{"compound": "alpha-Al2O3", "space_group": "R-3c", "system": "substitutional Sb impurity at the Al site (SbAl), +2 charge state, excluding phonon scattering by free carriers, isotropic average", "method": "PBEsol (partly with r²SCAN force constants) + T-matrix and Boltzmann transport", "remark": "the same calculation in r2SCAN missed its lab check on dopants that give free carriers; the defect's scattering is probably a little low", "lattice thermal conductivity at room temperature for a defect concentration of 1 × 10¹⁷ cm⁻³ [W/mK]": 36.4, "lattice component of the thermal conductivity at room temperature with 1 × 10¹⁸ defects per cm³ [W/mK]": 36.3, "κph (T = 300 K, n_def = 1 × 10¹⁹ cm⁻³) [W/mK]": 34.7, "lattice thermal conductivity κL (300 K, 1e20 defects/cm³) [W/mK]": 26.7, "κ_lat(300 K) at a defect concentration of 1×10²¹ cm⁻³ [W/mK]": 13.1}
{"compound": "isolated neutral Br–Tc atom pair", "system": "lowest-lying state found, central collision (b = 0), energy in the centre-of-mass frame", "method": "scalar-relativistic Hartree-Fock", "remark": "not checked against measurements", "minimum internuclear distance at a collision energy of 1000 eV [angstrom]": 0.637, "minimum internuclear distance at a collision energy of 3000 eV [angstrom]": 0.4593}
{"compound": "OH-terminated amorphous SiO2 (4.1 OH/nm²)", "system": "reaction O-H* + SiMe3(NEt2) → O-SiMe2(NEt2)* + CH4 (first ligand exchange), surface supercell of 1.45 nm²", "method": "transition-state theory on HSE06-D3(BJ)//r²SCAN+rVV10", "remark": "r2SCAN+rVV10 missed its lab check on barriers; one patch of a glass that a learned potential made", "base-10 logarithm of the rate constant (s⁻¹) at 100 °C, with the adsorbed state as the initial state": -6.8, "base-10 logarithm of the rate constant (s⁻¹) at 200 °C, with the adsorbed state as the initial state": -2.7, "base-10 logarithm of the rate constant (s⁻¹) at 300 °C, with the adsorbed state as the initial state": 0.0, "base-10 logarithm of the rate constant (s⁻¹) at 400 °C, with the adsorbed state as the initial state": 1.9}
{"compound": "a-InGaZnO (In:Ga:Zn = 1:2:1)", "system": "O atom (bonded to 3 In and 1 Zn at 2.10 to 2.20 Å), defect-free, melt-quenched sample 3", "method": "HSE06 on r²SCAN geometries", "remark": "such values missed their lab check; a learned potential made the glass", "¹⁷O quadrupole coupling constant (C_Q) [MHz]": -3.15}